DFT results

r²SCAN+rVV10 predicts that the reaction [C4H9N]H* + RuO4 → [C4H9N]ORuO2(OH)* at a full inhibitor layer of butylamine (bound by BuNH2 → C4H10N* + ½ H2; 6.1 per nm²) on clean copper (111) surface (1.48 nm² cell) (remark: not checked against measurements; an unconfirmed saddle; the adsorbed precursor is ionized, so this holds only at about one per cell) has an activation barrier relative to the adsorbed state of 1.31 eV.
rev-vdW-DF2//r²SCAN+rVV10 gives the reaction HfCl4 → HfCl3* + Cl* at a full inhibitor layer of aniline (bound by aniline + OH* → C6H6N* + H2O; 4.3 per nm²), less one molecule per cell, on amorphous InGaZnO₄ with 6.9 OH/nm² (1.16 nm² cell) (remark: not checked against measurements; one patch of a glass that a learned potential made; the slab has a lower form) a ΔE, separated reactants → adsorbed products of -0.87 eV.
r²SCAN gives an O atom (neighbours Ga at 1.90 Å (which has 4 O), Ga at 1.93 Å (5 O), Ga at 1.94 Å (5 O), Ga at 2.31 Å (4 O); 2.61 Å from the defect) at interstitial H (charge -1; as H on metal; nearest metals Ga at 1.6 Å, Zn at 1.7 Å, Ga at 2.5 Å, Ga at 3.0 Å and In at 3.0 Å) in amorphous In-Ga-Zn oxide (In:Ga:Zn = 2:3:1) (remark: such values missed their lab check; a learned potential made the glass; usually not the lowest form at this charge; includes a lasting rearrangement of the glass) a ¹⁷O C_Q of 3.91 MHz and a quadrupole asymmetry parameter η of 0.52.
PBEsol ΔSCF on r²SCAN+rVV10 geometries gives an O atom (bonded to C and Si) of intact adsorbed Si(OEt)4 on bare Ru(0001) (coverage 0.99 per nm²) (remark: its lab check passed, but had no case like this; the hole is probably overscreened in this small cell; a charge-transfer final state, so the main line may lie higher) an O 1s BE (vs. E_F, one-point calibration to experiment) of 533.60 eV.
r²SCAN+rVV10 predicts that the band of the O-H stretch of hydrogen-bonded OH bonded to Si (the higher in wavenumber of 2 such; 7 modes per cell) on α-quartz SiO2(0001) with 9.7 geminal silanols per nm² (1.4 nm² cell) (remark: such values missed their lab check in r2SCAN+rVV10; rough for a hydrogen-bonded group) has a Morse-corrected vibrational frequency of 3344 cm⁻¹.
r²SCAN + Boltzmann transport gives ScNi (space group #221) (remark: this method missed its lab check) an EMFP at 295 K (ρλ product / phonon-limited resistivity) of 8.67 nm and a current-weighted mean electron scattering length λ_mfp at 295 K of 8.95 nm.
r²SCAN with semicore states predicts that an O atom (bonded to 1 Ga and 2 Zn at 1.81 to 1.94 Å) in a-InGaZnO (In:Ga:Zn = 1:3:6) (defect-free, quenched sample 4) (remark: such values missed their lab check; a learned potential made the glass) has a ¹⁷O C_Q of 4.03 MHz.
transition-state theory on ωB97M-V//r²SCAN+rVV10 predicts that (cyclopentadienyl)tris(dimethylamido)hafnium adsorbed on a full inhibitor layer of aniline (bound by aniline + OH* → C6H6N* + H2O; 4.2 per nm²), less one molecule per cell, on amorphous HfO₂ with 6.7 OH/nm² (1.19 nm² cell, gas at 10 Pa) (remark: not checked against measurements; one patch of a glass that a learned potential made; with estimated vibrations) has a log10(θ) at adsorption-desorption equilibrium for the intact molecule, 250 °C, reactions ignored of -7.1.